First-principles data

Calculations on CsNaS3Si in P-1, no. 2 with r2SCAN+rVV10 yield a field gradient Vzz (Cs) of 4.31 ×10²¹ V/m², a field gradient's asymmetry (Cs) of 0.87, a quadrupole coupling size (Cs) of 0.357 MHz, a highest NQR line (Cs) of 0.070 MHz, a field gradient Vzz (Na) of 0.62 ×10²¹ V/m² and a field gradient's asymmetry (Na) of 0.11.

With r2SCAN+rVV10, we obtain for C8H12CdN6O4S2 in P21/c, no. 14 a field gradient Vzz (Cd) of 4.07 ×10²¹ V/m², a field gradient's asymmetry (Cd) of 0.49, a field gradient Vzz (S) of 21.3 ×10²¹ V/m², a field gradient's asymmetry (S) of 0.75, a quadrupole coupling size (S) of 35.7 MHz and a highest NQR line (S) of 19.5 MHz.

With r2SCAN, we obtain for BiZr5 in P-62m, no. 189 a field gradient Vzz (Bi) of -22.3 ×10²¹ V/m², a field gradient's asymmetry (Bi) of 0.00, a quadrupole coupling size (Bi) of 228 MHz and a highest NQR line (Bi) of 38.0 MHz.

Calculations on Br4Ca4Ge in C2/m, no. 12 with r2SCAN+rVV10 yield a field gradient Vzz (Ge) of 2.04 ×10²¹ V/m², a field gradient's asymmetry (Ge) of 0.71, a quadrupole coupling size (Ge) of 9.66 MHz and a highest NQR line (Ge) of 1.54 MHz.

Calculations on Co7Fe in P4/mmm, no. 123 with r2SCAN yield a field gradient Vzz (Fe) of 0.01 ×10²¹ V/m².

With r2SCAN, we obtain for In11La3Ni in P4/mmm, no. 123 a field gradient Vzz (Ni) of -1.55 ×10²¹ V/m², a field gradient's asymmetry (Ni) of 0.00, a quadrupole coupling size (Ni) of 6.06 MHz and a highest NQR line (Ni) of 3.03 MHz.

Calculations on Ru3Sc2Si3Zr in Amm2, no. 38 with r2SCAN yield a field gradient Vzz (Sc) of -0.95 ×10²¹ V/m², a field gradient's asymmetry (Sc) of 0.81, a quadrupole coupling size (Sc) of 5.03 MHz, a highest NQR line (Sc) of 1.00 MHz, a field gradient Vzz (Zr) of -1.40 ×10²¹ V/m² and a field gradient's asymmetry (Zr) of 0.94.

With r2SCAN, we obtain for Al3Cu2IrZr3 in P-62m, no. 189 a field gradient Vzz (Zr) of -4.35 ×10²¹ V/m², a field gradient's asymmetry (Zr) of 0.10, a quadrupole coupling size (Zr) of 18.5 MHz, a highest NQR line (Zr) of 5.54 MHz, a field gradient Vzz (Cu) of -2.01 ×10²¹ V/m² and a field gradient's asymmetry (Cu) of 0.00.

With r2SCAN, we obtain for Al3Sb3Y10 in P-62m, no. 189 a field gradient Vzz (Al) of 2.08 ×10²¹ V/m², a field gradient's asymmetry (Al) of 0.19, a quadrupole coupling size (Al) of 7.37 MHz, a highest NQR line (Al) of 2.19 MHz, a field gradient Vzz (Sb) of 10.1 ×10²¹ V/m² and a field gradient's asymmetry (Sb) of 0.26.

Calculations on As5BrSr8 in I-4, no. 82 with r2SCAN+rVV10 yield a field gradient Vzz (Br) of 0.88 ×10²¹ V/m², a field gradient's asymmetry (Br) of 0.00, a quadrupole coupling size (Br) of 6.59 MHz and a highest NQR line (Br) of 3.30 MHz.

With r2SCAN, we obtain for CGe2W2Y2 in C2/m, no. 12 a field gradient Vzz (Y) of 2.57 ×10²¹ V/m², a field gradient's asymmetry (Y) of 0.11, a field gradient Vzz (W) of -30.9 ×10²¹ V/m², a field gradient's asymmetry (W) of 0.02, a field gradient Vzz (Ge) of 8.79 ×10²¹ V/m² and a field gradient's asymmetry (Ge) of 0.48.

Calculations on RbSSeY in P63mc, no. 186 with r2SCAN+rVV10 yield a field gradient Vzz (Rb) of -6.64 ×10²¹ V/m², a field gradient's asymmetry (Rb) of 0.00, a quadrupole coupling size (Rb) of 21.4 MHz, a highest NQR line (Rb) of 10.7 MHz, a field gradient Vzz (Y) of 1.77 ×10²¹ V/m² and a field gradient's asymmetry (Y) of 0.00.

With r2SCAN+rVV10, we obtain for Na2S4SiSn in Pmn21, no. 31 a field gradient Vzz (Na) of -0.64 ×10²¹ V/m², a field gradient's asymmetry (Na) of 0.59, a quadrupole coupling size (Na) of 1.60 MHz, a highest NQR line (Na) of 0.844 MHz, a field gradient Vzz (Sn) of -21.9 ×10²¹ V/m² and a field gradient's asymmetry (Sn) of 0.41.

Calculations on Sc2P3N7 in P-421m with r2SCAN yield a field gradient Vzz (Sc) of -4.16 ×10²¹ V/m², a field gradient's asymmetry (Sc) of 0.02, a quadrupole coupling size (Sc) of 22.1 MHz and a highest NQR line (Sc) of 4.74 MHz.

Calculations on Rb2NaInP2 in Ibam with r2SCAN+rVV10 yield a field gradient Vzz (P) of -5.78 ×10²¹ V/m² and a field gradient's asymmetry (P) of 0.01.

Calculations on LaMgPt2Si2 in P-3m1, no. 164 with r2SCAN yield a field gradient Vzz (La) of -4.13 ×10²¹ V/m², a field gradient's asymmetry (La) of 0.00, a quadrupole coupling size (La) of 20.6 MHz, a highest NQR line (La) of 4.41 MHz, a field gradient Vzz (Mg) of 0.70 ×10²¹ V/m² and a field gradient's asymmetry (Mg) of 0.00.

With r2SCAN, we obtain for Hf2Ni2Ir2ZnAl in P-4m2 a field gradient Vzz (Ni) of 0.66 ×10²¹ V/m², a field gradient's asymmetry (Ni) of 0.87, a quadrupole coupling size (Ni) of 2.57 MHz, a highest NQR line (Ni) of 1.44 MHz, a field gradient Vzz (Zn) of 0.12 ×10²¹ V/m² and a field gradient's asymmetry (Zn) of 0.00.

With r2SCAN, we obtain for Ag4Mg3Zr in P4/mmm, no. 123 a field gradient Vzz (Zr) of 2.21 ×10²¹ V/m², a field gradient's asymmetry (Zr) of 0.00, a quadrupole coupling size (Zr) of 9.40 MHz and a highest NQR line (Zr) of 2.82 MHz.

Calculations on Ce2KN3 in P63/mmc, no. 194 with r2SCAN yield a field gradient Vzz (K) of -4.37 ×10²¹ V/m², a field gradient's asymmetry (K) of 0.00, a quadrupole coupling size (K) of 6.37 MHz, a highest NQR line (K) of 3.18 MHz, a field gradient Vzz (Ce) of 21.5 ×10²¹ V/m² and a field gradient's asymmetry (Ce) of 0.00.

With r2SCAN+rVV10, we obtain for LiBaAuS2 in P2/c a field gradient Vzz (Li) of 0.102 ×10²¹ V/m², a field gradient's asymmetry (Li) of 0.18, a quadrupole coupling size (Li) of 0.099 MHz, a highest NQR line (Li) of 0.050 MHz, a field gradient Vzz (Ba) of 5.95 ×10²¹ V/m² and a field gradient's asymmetry (Ba) of 0.02.

Calculations on Ni7As2Te in I4/mmm with r2SCAN yield a field gradient Vzz (As) of 3.80 ×10²¹ V/m², a field gradient's asymmetry (As) of 0.00, a quadrupole coupling size (As) of 28.6 MHz, a highest NQR line (As) of 14.3 MHz, a field gradient Vzz (Te) of -0.84 ×10²¹ V/m² and a field gradient's asymmetry (Te) of 0.00.

With r2SCAN+U, we obtain for LiNpF6 in C2/m a field gradient Vzz (Li) of 0.00 ×10²¹ V/m².

With r2SCAN, we obtain for Au4Ga2Mg3 in C2/m, no. 12 a field gradient Vzz (Ga) of -3.27 ×10²¹ V/m², a field gradient's asymmetry (Ga) of 0.15, a quadrupole coupling size (Ga) of 13.5 MHz and a highest NQR line (Ga) of 6.79 MHz.

Calculations on SrYPuO6 in P-31c with r2SCAN+U yield a field gradient Vzz (O) of 4.97 ×10²¹ V/m², a field gradient's asymmetry (O) of 0.02, a quadrupole coupling size (O) of 3.08 MHz and a highest NQR line (O) of 0.923 MHz.

Calculations on TlCuTiSe3 in P21/m with r2SCAN yield a field gradient Vzz (Tl) of 8.79 ×10²¹ V/m², a field gradient's asymmetry (Tl) of 0.51, a field gradient Vzz (Cu) of 1.45 ×10²¹ V/m², a field gradient's asymmetry (Cu) of 0.05, a quadrupole coupling size (Cu) of 7.71 MHz and a highest NQR line (Cu) of 3.86 MHz.

Calculations on CS4Sc8 in R-3m, no. 166 with r2SCAN yield a field gradient Vzz (C) of -0.02 ×10²¹ V/m².

With r2SCAN, we obtain for NbRhZn in P63/mmc, no. 194 a field gradient Vzz (Zn) of 2.19 ×10²¹ V/m², a field gradient's asymmetry (Zn) of 0.00, a quadrupole coupling size (Zn) of 6.46 MHz and a highest NQR line (Zn) of 1.94 MHz.

Calculations on NiO6RhSr3 in R-3c, no. 167 with r2SCAN+U yield a field gradient Vzz (Sr) of 4.09 ×10²¹ V/m², a field gradient's asymmetry (Sr) of 0.70, a quadrupole coupling size (Sr) of 30.2 MHz, a highest NQR line (Sr) of 4.82 MHz, a field gradient Vzz (Ni) of 5.44 ×10²¹ V/m² and a field gradient's asymmetry (Ni) of 0.41.

With r2SCAN+rVV10, we obtain for Ca5Sb3F in I4/mcm a field gradient Vzz (F) of 0.39 ×10²¹ V/m² and a field gradient's asymmetry (F) of 0.00.

Calculations on S2TbTl in R-3m, no. 166 with r2SCAN+rVV10 yield a field gradient Vzz (Tl) of -7.42 ×10²¹ V/m², a field gradient's asymmetry (Tl) of 0.00, a field gradient Vzz (S) of 1.11 ×10²¹ V/m², a field gradient's asymmetry (S) of 0.00, a quadrupole coupling size (S) of 1.87 MHz and a highest NQR line (S) of 0.935 MHz.

With r2SCAN, we obtain for Cr2VW3 in P4/mmm, no. 123 a field gradient Vzz (V) of 1.24 ×10²¹ V/m², a field gradient's asymmetry (V) of 0.00, a quadrupole coupling size (V) of 1.56 MHz, a highest NQR line (V) of 0.335 MHz, a field gradient Vzz (Cr) of -0.64 ×10²¹ V/m² and a field gradient's asymmetry (Cr) of 0.00.

Calculations on BaMn4O8 in I4/m, no. 87 with r2SCAN+U yield a field gradient Vzz (Ba) of 19.0 ×10²¹ V/m², a field gradient's asymmetry (Ba) of 0.00, a quadrupole coupling size (Ba) of 108 MHz, a highest NQR line (Ba) of 54.2 MHz, a field gradient Vzz (Mn) of 1.27 ×10²¹ V/m² and a field gradient's asymmetry (Mn) of 0.59.